formula  symmetry  case  functional  remark  result
F dopant at the O site of amorphous In-Zn-O with cation ratio In:Zn = 1:2  -  at an O site originally bonded to Zn at 1.86 Å, Zn at 1.90 Å, Zn at 1.90 Å  DFT (r2SCAN)  a learned potential made the glass; not checked against measurements; one site in one model  O vacancy filling energy relative to ½F2 (q = 0 empty, q = +1 filled, EF at the CBM, negative if exothermic) -4.53 eV; O vacancy filling energy relative to ½F2 (q = +2 empty, q = +1 filled, EF at the CBM, negative if exothermic) -4.53 eV
the gas-phase reaction AlCl2(NMe2) → AlCl(NMe2) + Cl  -  -  ωB97M-V//PBE0-D3(BJ)  not checked against measurements  enthalpy of bond dissociation at 298 K 505.8 kJ mol⁻¹; reaction Gibbs energy, ΔrG, at T = 298 K and p = 1 bar 464 kJ mol⁻¹; reaction Gibbs energy, ΔrG, at T = 500 K and p = 1 bar 435 kJ mol⁻¹; reaction Gibbs energy, ΔrG, at T = 700 K and p = 1 bar 406 kJ mol⁻¹
Hf(OMe)4 adsorbed on 4H-SiC(0001), with one OH on each top Si atom  -  coverage 1.02 per nm², intact  ωB97M-V//r²SCAN+rVV10  not checked against measurements; an idealized termination; counts from the monomer, though the vapour can be largely dimers  adsorption energy, negative when adsorption is favourable -1.78 eV
amorphous Ga-Zn oxide (Ga:Zn = 1:5)  -  O atom (bonded to 4 Zn; 3.74 Å from the defect) at an O vacancy (charge +2; the missing O was bonded to 4 Zn; nearest metals Zn at 2.4 Å, Zn at 2.5 Å, Zn at 2.5 Å, Zn at 2.7 Å and Zn at 3.6 Å)  DFT (r2SCAN)  not checked against measurements; a learned potential made the glass; without the cell's charged background, about 0.2 eV higher per unit of positive charge; with the core hole its sign may differ  initial-state O 1s core-level binding energy shift relative to the O average in the defect-free film 0.60 eV; O 1s binding energy shift in the initial-state approximation, relative to the same atom without the defect 0.44 eV
ordinary bond between two Si atoms near the SiO2/Si(001) boundary in model 2  -  1.9 Å into the Si from interface 1, total charge 0, reaction: Si-Si + H2O → Si-OH + H-Si  RPBE + transition-state theory with a kT/h prefactor  one path at one site in one model; not checked against measurements  log10 of the ZPE-corrected forward rate constant in s⁻¹ at 125 °C -6.1; log10 of the ZPE-corrected forward rate constant in s⁻¹ at 400 °C 1.9; log10(k_rev/s⁻¹) with zero-point energy correction at 125 °C -10.2; log10(k_rev/s⁻¹) with zero-point energy correction at 400 °C -0.5
gas-phase dissociative ionization e⁻ + TiCpCl2 → TiCpCl⁺ + Cl + 2 e⁻  -  -  PBE0-D3(BJ)//ωB97X-D3(BJ)  not checked against measurements  thermochemical threshold Eth(0 K) 11.15 eV
cation–anion co-doped tetragonal ZrO2 (P42/nmc) with Sc on 3.12% of cation sites and F on 1.56% of anion sites  -  stress-free, one quasi-random Zr31ScO63F cell  DFT (r2SCAN)  the same calculation in r2SCAN+rVV10 missed its lab check  εr^S (static, mean) 59.5; smallest principal component of the clamped static dielectric tensor 18.1; intermediate principal low-frequency dielectric constant at constant strain, ionic plus electronic 75.6; largest principal static dielectric constant at fixed strain 84.7
5-layer stack of BN in Ab Bc Ab Ca Ab stacking  -  sites lettered from the bottom, anions in capitals  rev-vdW-DF2 with spin-orbit coupling  not checked against measurements  site-averaged electrostatic potential difference φ_2 − φ_1 (layers indexed bottom to top) 157.1 mV; site-averaged electrostatic potential difference φ_3 − φ_2 (layers indexed bottom to top) -134.1 mV; site-averaged electrostatic potential difference φ_4 − φ_3 (layers indexed bottom to top) -137.8 mV; site-averaged electrostatic potential difference φ_5 − φ_4 (layers indexed bottom to top) 102.9 mV
Ni5Al3  Cmmm, no. 65  aluminum vacancy, the 4j Al site, with the a axis shorter than b  RPBE + defect scattering theory  not checked against measurements  direction-averaged residual resistivity per atomic percent in the dilute limit 12.1 μΩ cm per at.%
normal-density SiO2 continuous random network generated by bond switching  -  one NH3 molecule, at one cell's bottleneck, in a ring of 7 Si and 7 O atoms, centred 1.94 Å from the nearest atom of the undisturbed glass, closest contact H to O 1.79 Å  rev-vdW-DF2 on r²SCAN+rVV10 geometries  not checked against measurements; the glass is a bond-switching model  percolation barrier for permeation through the glass, measured from the free gas 0.36 eV; diffusion activation energy ED (maximum along the most favourable pathway through the glass, measured from the most stable site) 1.09 eV
bare TiN(100)  -  bis(ethylcyclopentadienyl)ruthenium adsorbed on a full inhibitor layer of 1-hexyne (bound by BuCCH → C6H9* + ½ H2; 5.6 per nm²), less one molecule per cell,, 1.78 nm² cell  transition-state theory on optB88-vdW//r²SCAN+rVV10  not checked against measurements; its electronic state is in doubt; with estimated vibrations  molecular desorption activation energy from the local Arrhenius slope at 250 °C 0.78 eV; common logarithm of k_des in s⁻¹ for the molecularly adsorbed species leaving intact at 150 °C 9.0; common logarithm of k_des in s⁻¹ for the molecularly adsorbed species leaving intact at 250 °C 10.8; common logarithm of k_des in s⁻¹ for the molecularly adsorbed species leaving intact at 350 °C 11.9
amorphous phase of InGaZnO4 (3 K/ps quench)  -  O atom (bonded to 2 Ga and 2 Zn; 3.33 Å from the defect) at an O vacancy holding one H (charge -1; as H on metal; the missing O was bonded to 1 In and 2 Ga; nearest metals Ga at 1.6 Å, In at 1.6 Å, Ga at 2.2 Å, In at 3.1 Å and Ga at 3.6 Å)  HSE06 on r²SCAN geometries  such values missed their lab check; a learned potential made the glass; metals trap two of the electrons, and in HSE06 such forms are almost never as stable as charge +1  nuclear quadrupole coupling constant C_Q of ¹⁷O -1.96 MHz
SiCl2 adsorbed on Rh(111)  -  -  detailed balance with unit sticking on rev-vdW-DF2  this method missed its lab check on binding energies  log10 of the thermal desorption rate constant k_des in s⁻¹ at 200 °C -18.5; log10 of the thermal desorption rate constant k_des in s⁻¹ at 300 °C -12.4; log10 of the thermal desorption rate constant k_des in s⁻¹ at 400 °C -8.1
Zn0.67Mg0.33O:Se (wurtzite, 8.33% of anion sites substituted)  -  stress-free, one quasi-random Zn32Mg16O44Se4 cell, single domain  DFT (r2SCAN)  not checked against measurements  elastic stiffness constant C11 189 GPa; elastic stiffness constant C12 106 GPa; elastic stiffness constant C13 94 GPa; elastic stiffness constant C33 189 GPa; elastic stiffness constant C44 41 GPa
MgO  -  indium dopant on a magnesium site, charge +1, no free-carrier scattering, 1e20 defects/cm³  PBEsol (partly with r²SCAN force constants) + T-matrix and Boltzmann transport  the same calculation in r2SCAN missed its lab check on dopants that give free carriers; the defect's scattering is probably a little low  κ_lat at room temperature with boundary scattering (L = 20 nm) 17.0 W/(m·K); κ_lat at room temperature with boundary scattering (L = 100 nm) 25.7 W/(m·K); κ_lat at room temperature with boundary scattering (L = 1000 nm) 33.2 W/(m·K)
the aqueous conversion of [Ga(C3H4N2)(OH)(H2O)4]²⁺ (octahedral, singlet, ligand bound by 1 ring N, protonated at ring N) to [Ga(C3H4N2)(OH)(H2O)3]²⁺ (trigonal bipyramidal, singlet, ligand bound by 1 ring N, protonated at ring N)  -  balanced by liquid water; ligand, in any protonation state: imidazole  PBE0-D3(BJ)/SMD//B3LYP-D4 with no outer waters  not checked against measurements  ΔG°(25 °C) 7.5 kJ mol⁻¹
amorphous mixed oxide of indium, gallium and zinc in the atomic proportions 4:2:3  -  H on metal at an O vacancy holding one H (charge +1)  HSE06 on r²SCAN geometries  such values missed their lab check, which had only other elements; a learned potential made the glass; some sites include a lasting rearrangement of the glass  avg. absolute ²H QCC (C_Q, 18 sites) 0.057 MHz; magnitude of the ²H NQCC C_Q, lowest of 18 sites 0.024 MHz; maximum magnitude of the ²H quadrupolar coupling constant C_Q over 18 sites 0.082 MHz; 1σ variation over 18 sites in the unsigned ²H NMR quadrupolar coupling C_Q 0.020 MHz; size of the quadrupole coupling C_Q of ²H (mean over the 5 sites where it's bonded to 2 In) 0.047 MHz; size of the quadrupole coupling C_Q of ²H (mean over the 4 sites where it's bonded to 1 In and 1 Ga) 0.072 MHz
gaseous Pb(OH)  -  name: hydroxolead  ωB97M-V//ωB97X-D3(BJ)  -  proportion of Pb 6p character in the vertically ionised molecular orbital 93 %; proportion of the orbital vacated on vertical ionisation lying outside the occupied shells of the free atoms 4 %; RMS radius of the orbital vacated by vertical ionization 1.9 Å
Ru  P63/mmc  in shear on (10-10) along [-12-10], other stresses relaxed  DFT (PBEsol)  not checked against measurements; in r2SCAN an instability sets in before the peak  engineering shear strain at peak shear stress 17.5 %
dissociation of PbS2 into PbS and S in the gas phase  -  -  PBE0-D3(BJ)//ωB97X-D3(BJ)  not checked against measurements  bond dissociation energy D_0 1.87 eV
antipolar orthorhombic (Pbca) Hf0.5Zr0.5O2 with Ca on 3.12% of the cation sites and compensating vacancies on 1.56% of the O sites  -  clamped to the polar phase's (001) plane at +2% biaxial strain, in its own lowest orientation, one quasi-random Zr16Hf15CaO63 cell  DFT (PBEsol)  not checked against measurements  computed Eg (counting any defect levels) 3.87 eV
C in place of N at the 180° domain wall on (21-30) in wurtzite AlN  -  an IDB* with a kink every 2½ cells, whose step moves those kinks, charge -1, one defect per 123 Å² of wall  LDA on r²SCAN+rVV10 geometries  not checked against measurements; uncorrected for its images' field, which can attract the wall  Ea for the wall step through the defect, easier direction 1.021 eV; ΔE‡ of the domain-wall step through the defect, harder direction 1.022 eV; ΔE_barrier for the DW to pass the defect, overall, easier direction 1.460 eV; ΔE_barrier for the DW to pass the defect, overall, harder direction 1.471 eV
CHCC on Si-terminated CoSi2(111) with 8.1 O atoms per nm² preadsorbed  -  1.12 nm² cell  rev-vdW-DF2  the surface itself rearranges; the layer rearranges into a lower form than its reference; an adsorbed state may be short-lived; the layer has a lower arrangement that the search missed; the search may have missed a lower arrangement of the layer; may include a further rebuilding of the surface  Bader charge on the adsorbate (net) -1.62 e; work function change upon adsorption, ΔΦ -0.14 eV; ω_max of the adsorbate (harmonic) 3060 1/cm
CHCNH2(ads) → CCNH2(ads) + H(ads) on the Co(0001) surface  -  -  rev-vdW-DF2  -  carbon-hydrogen distance in the activated complex (bond being broken) 1.69 Å; imaginary frequency of the transition state (magnitude, rigid slab) 808 1/cm; net charge on the adsorbate at the saddle point (Bader partitioning) -0.64 e; ΔE_ZPE‡ for the forward reaction -0.14 eV